When an ordered monolayer of the thiol C7H8S (R-SH → RS* + H*, R = benzyl, H* on a surface anion) on bare monoclinic HfO2(001) is calculated with r2SCAN+rVV10 on rev-vdW-DF2 geometries (remark: not checked against measurements; the surface may rebuild to a lower form; a small difference, which magnifies errors; at one density or more, includes a rearrangement of the surface), the ΔE_rxn per additional molecule for a coverage change from 2.53 to 3.79 nm⁻² (exothermic if negative) is -1.9 eV. When an ordered alloy with Cu substituting for 1 of 16 Mo atoms in Mo [Im-3m] (charge-neutral Mo15Cu cell with Pm-3m symmetry, uniaxial tensile loading along [100], all other stress components relaxed to zero) is calculated with r²SCAN, the lateral strain normal to both the tensile axis and [010] at 1% elongation is -0.3 %, the lateral strain normal to both the tensile axis and [010] at 2.5% elongation is -0.7 %, the lateral strain normal to both the tensile axis and [010] at 5% elongation is -1.4 %, the lateral strain normal to both the tensile axis and [010] at 7.5% elongation is -2.1 %, the lateral strain normal to both the tensile axis and [010] at 10% elongation is -2.8 % and the lateral strain normal to both the tensile axis and [010] at 11.2% elongation is -3.2 %. We ran HSE on interstitial Ir in alpha-quartz SiO2 [P3221] (charge +2, spin 1/2, about C1 symmetry, nucleus: Si with 4 O at 1.58 to 1.68 Å, 2.94 Å from the atom with the most spin) (remark: the isotropic part lacks core polarization) and found that its ²⁹Si A-tensor principal component of least magnitude is 2.19 MHz, its ²⁹Si principal hyperfine coupling constant (intermediate in magnitude) is 2.93 MHz and its largest-magnitude principal value of the ²⁹Si hyperfine tensor is 3.94 MHz. When a Ga–Pt defect pair (Ga(Si)–Pt(Si)) in diamond cubic Si [Fd-3m] (charge 0, spin 1/2, about Cs symmetry, nucleus: Pt with 3 Si at 2.33 to 2.35 Å and 1 Ga at 2.50 Å, part of the defect and with the most spin) is calculated with DD-PBE0 on HSE06 geometries (remark: transition-metal guests' couplings missed their lab check; much of the isotropic part may be the PAW potential's error; the orbital term is left out, and may be large), the A_iso(¹⁹⁵Pt) is -232 MHz. When an O atom (in C3H9NOZr; bonded to H and Zr, and to Zr of the surface) of the adsorbed product of the step (O)2Zr(NEtMe)2* + H2O → (O)2Zr(NEtMe)(OH)* + HNEtMe (earlier: Zr(NEtMe)4 binds at O-H and loses NEtMe as HNEtMe, then the grafted group loses NEtMe as HNEtMe to another O-H) on hydroxylated monoclinic ZrO2(-111), with 4.5 bridging OH per nm² (coverage 0.75 per nm²) is calculated with r2SCAN ΔSCF on r2SCAN+rVV10 geometries (remark: its lab check passed, but had no case like this; the product may have lower forms), the binding energy E_b of the oxygen 1s level with respect to the vacuum level of the surface without adsorbates (calibrated to one measured line) is 535.94 eV, the ΔBE(O 1s) vs. the substrate peak is 1.28 eV, the initial-state contribution to the O 1s core-level shift relative to the substrate peak is 0.14 eV and the final-state contribution to the O 1s core-level shift relative to the substrate peak is 1.14 eV. When the band of the C-H stretch of CH bonded to two C and Ru (10 modes per cell) at the reacting site after the step RuCp2 → Ru(C5H5)* + C5H5* on Ru(0001), with a quarter layer of O in hcp hollows (2×2) (1.0 nm² cell) is calculated with r2SCAN+rVV10 (remark: not checked against measurements; the product may have lower forms), the IR intensity per cell with the field normal to the surface is 3.0 km/mol.